Computed values

SrAs2 in No. 12 by a learned potential, on a structure that the potential relaxed and DFT didn't -> volume of the MLFF-optimized structure without DFT optimization 27.39 Å³/atom, ΔEf with both energy and relaxation from an ML potential instead of DFT -0.791 eV/atom, machine-learned force field energy above the hull of competing phases (MLFF-optimised geometry, not optimised by DFT) 104 meV atom⁻¹
HfGeO4 in I41/a by hybrid DFT (HSE06) -> calculated direct gap Eg^dir 6.31 eV
MoCu2Al4 in No. 139 by a learned potential, quasi-harmonic to first order, on a structure that the potential relaxed and DFT didn't -> linear thermal expansion coefficient αc at 300 K calculated with a machine learning interatomic potential 10.8 ×10⁻⁶ K⁻¹
KNi2Po2 in I4/mmm by DFT (r2SCAN) -> density 7.33 g/cm^3, energy relative to the most stable decomposition products 173 meV atom⁻¹, E_coh 3.12 eV/atom, DOS at the Fermi level 0.33 per eV per atom
LiPaN2 in No. 166 by DFT (r2SCAN) -> clamped-ion dielectric permittivity ε(∞) 8.18, lowest Γ-point optical vibrational wavenumber 95 cm-1, highest Γ-point phonon frequency including LO–TO splitting 658 cm-1
Ba3ThB24 in No. 229 by DFT (r2SCAN) -> optical transmission window width above the lowest-energy plasmon 0.00 eV, spectral bandwidth of optical hyperbolicity 0.00 eV, chroma C* 3, L* 58, CIE a* -3, b* color value (+ yellow, − blue) -1
NaCdP in No. 129 by hybrid DFT (HSE06) -> formation energy per atom -0.36 eV/atom
HgGeSe3 in No. 20 by hybrid DFT (HSE06) -> calculated direct gap Eg^dir 1.68 eV
AcScO3 in Pnma by DFT (r2SCAN) -> ε(0) 30.9
Na2MgSnTe4 in I-42m by r²SCAN+rVV10 -> average volume per atom 37.2 Å³/atom
HfS2I2 in No. 12 by r²SCAN+rVV10 -> calculated E_gap 1.79 eV
Nb2Ga7C in No. 166 by DFT (r2SCAN) -> formation energy per atom -0.15 eV/atom
CaInBrCl2 in No. 63 by r²SCAN+rVV10 -> formation energy per atom -1.94 eV/atom
Sr2RhSbO6 in No. 148 by DFT (r2SCAN) -> net spin moment 0.00 μ_B/atom
SrCu2Si2P2 in Immm by DFT (r2SCAN) -> average volume per atom 18.9 Å³/atom
BeAl2S4 in No. 121 by DFT (r2SCAN) -> density 2.36 g/cm^3, energy relative to the most stable decomposition products -12 meV atom⁻¹, E_coh 4.51 eV/atom
Sm2LuV3O12 in No. 88 by DFT (r2SCAN) (remark: 4f levels left out) -> calculated E_gap 3.15 eV
NaLiMoO4 in I212121, no spin by DFT (r2SCAN) -> formation energy per atom -2.26 eV/atom
monosodium phosphoramidate in No. 173 by hybrid DFT (HSE06) -> calculated direct gap Eg^dir 7.06 eV
Th2SiAs3 in P-4m2 by DFT (r2SCAN) -> average volume per atom 24.0 Å³/atom
SrSn2Cl6 in No. 189 by the Bethe-Salpeter equation (on r²SCAN's bands) -> Eb^BSE (lowest singlet exciton) 0.246 eV, E(first bright exciton) − E(S1) 0.000 meV, total oscillator strength f_tot of the first bright exciton 0.81 per nm³, first bright exciton's oscillator strength in its most strongly absorbed polarisation 2.4 per nm³
LiSrAl in No. 187 by DFT-PBE -> density 2.38 g/cm^3, energy relative to the most stable decomposition products 119 meV atom⁻¹, E_coh 2.25 eV/atom, DOS at the Fermi level 1.19 per eV per atom
TaVC2 in No. 166 by DFT (r2SCAN) -> spectral bandwidth of optical hyperbolicity 0.00 eV, chroma C* 5, L* 73, CIE a* 1, b* color value (+ yellow, − blue) 5, lowest plasma energy Ep over electric-field directions 4.45 eV
LiCuIn2O4 in No. 164 by DFT (r2SCAN) -> average volume per atom 12.2 Å³/atom